{"formula": "an uncharged 180° domain wall in an SnS-type monolayer of GeSe", "case": "started on a row with an upper metal, two walls per 6 cells", "xc": "r²SCAN+rVV10", "remark": "not checked against measurements; the wall may be at a saddle, and functionals differ widely", "domain wall energy (negative if stripe domains are favored) [meV/Å]": 178.65, "maximum polar displacement within a domain as a fraction of the single-domain value": 1.05}
{"formula": "monoclinic InGaZnO₄ (indium gallium zinc oxide)", "sg": "P2/m", "case": "indium vacancy (VIn), cation-ordered model, 6-fold O-coordinated In site, mean neighbour distance 2.19 Å, spin moment 1 μB at charge 0 and 2 μB at charge -1, higher-energy local minimum at charge 0", "xc": "HISS + one-dimensional multiphonon theory with HSE06 coupling", "remark": "may be a broken-symmetry spin state; one charge is never the lowest (negative U); other routes probably dominate; near or past the s-wave limit, so it only shows fast capture; such values missed their lab check badly, and real capture can be far faster", "hole capture cross-section σp at 300 K via direct multiphonon emission, defect charge q = -1 before capture [cm²]": 4e-14}
{"formula": "cubic Ir (iridium)", "sg": "Fm3̄m", "case": "sulfur interstitial defect (Sᵢ), most favorable site, S 6-fold coordinated to Ir, μ_S referenced to H₂S consumed and H₂ formed", "xc": "r²SCAN+rVV10 on rescaled r²SCAN geometries", "remark": "not checked against measurements; the small cell strains the interstitial, raising its energy", "energy of solution ΔE_sol (ZPE not included) [eV]": 5.19, "solution energy including r2SCAN zero-point energy [eV]": 5.14}
{"formula": "gas-phase dissociation TiCp(NMe2) → TiCp + NMe2", "xc": "PBE0-D3(BJ)//ωB97X-D3(BJ)", "remark": "not checked against measurements; a ground state's spin is unsure", "BDE(0 K) [eV]": 3.57}
{"formula": "polar orthorhombic (Pca21) HfO2 with Mo on 12.5% of the cation sites and compensating vacancies on 6.25% of the cation sites", "case": "stress-free, one quasi-random Hf26Mo4O64 cell, single domain, axis 1 the long one and 3 along the polarization as counted from fluorite", "xc": "LDA", "remark": "not checked against measurements", "C44 [GPa]": 74, "C55 [GPa]": 68, "C66 [GPa]": 107}
{"formula": "gas-phase dissociation Zr(OtBu)2 → Zr(OtBu) + OtBu", "xc": "ωB97M-V//ωB97X-D3(BJ)", "remark": "not checked against measurements; spin-contaminated", "BDE(0 K) [eV]": 5.01}
{"formula": "rutile TiO2 with 2 Al for Ti and 1 O vacancy in 8 formula units", "case": "lowest arrangement found, (100) film at -2% biaxial strain, space group P1, the ideal rutile cell's axes", "xc": "PBEsol", "remark": "not checked against measurements; undoped rutile TiO2 comes out much too soft; includes local shifts around the defects", "mean Ti polar displacement ⟨ua⟩ [angstrom]": 0.042, "mean polar displacement Δ_Ti along b [angstrom]": 0.035, "average polar displacement of Ti along c [angstrom]": 0.037, "ionic polarization calculated from formal charges [μC cm⁻²]": 12.2}
{"formula": "EtSH adsorbed on amorphous Al2O3 with 7.2 OH per nm²", "case": "molecular adsorbate, areal density 0.90 nm⁻²", "xc": "RPA+rSE@PBEsol//r²SCAN+rVV10", "remark": "not checked against measurements; one small patch, and a learned potential made the glass; the surface is metastable, as it has a lower form", "Ead (negative values indicate attraction to the surface) [eV]": -0.81}